Within r2SCAN, orthorhombic Hf2CN in #25 is found to have an a-axis length of 4.571 Å, a unit cell dimension b of 4.572 Å and a c-axis lattice parameter of 9.156 Å.
Within r2SCAN, Te incorporated on the At sublattice in triclinic AgIn2Po3At in #1 (1 out of 4) is found to have an a-axis length of 4.524 Å, a unit cell dimension b of 7.936 Å, a c-axis lattice parameter of 8.129 Å, a ⟨d⟩ from the doped site to its 2 NNs of 2.693 Å and a volume change per atom of -2.074 %.
Within r2SCAN, vanadium incorporated on the Mo sublattice in wolframite-type MgMoO4 (1 out of 4) is found to have an a-axis length of 4.642 Å, a unit cell dimension b of 5.687 Å, a c-axis lattice parameter of 4.878 Å, a ⟨d⟩ from the doped site to its 4 NNs of 1.790 Å and a volume change per atom of -1.186 %.
Li incorporated on the Au sublattice (site 1 of 2) in tetragonal Au3Ag in #139 (1 out of 24) was studied in r2SCAN, where its a-axis length equals 4.099 Å, its c-axis lattice parameter equals 8.262 Å, its ⟨d⟩ from the doped site to its 12 NNs equals 2.871 Å and its volume change per atom equals -0.685 %.
As substituting for Si (site 3 of 3) in Y2Ir3PtSi4 in C222 (1 in 12) was studied in r2SCAN, where its a-axis length equals 5.778 Å, its unit cell dimension b equals 5.787 Å, its c-axis lattice parameter equals 10.04 Å, its ⟨d⟩ from the doped site to its 5 NNs equals 2.532 Å and its volume change per atom equals 0.585 %.
C incorporated on the N sublattice (site 1 of 6) in rhombohedral Ga2B5N6P in #160 (4.17% C doping) was studied in r2SCAN, where its a-axis length equals 2.838 Å, its c-axis lattice parameter equals 49.60 Å, its ⟨d⟩ from the doped site to its 3 NNs equals 1.675 Å and its volume change per atom equals -0.203 %.
YNbAsO in P4/nmm was studied in r2SCAN, where its a-axis length equals 3.956 Å and its c-axis lattice parameter equals 9.024 Å.
orthorhombic ordered GaP0.75As0.25 in #36 was studied in r2SCAN, where its a-axis length equals 7.759 Å, its unit cell dimension b equals 13.44 Å and its c-axis lattice parameter equals 6.396 Å.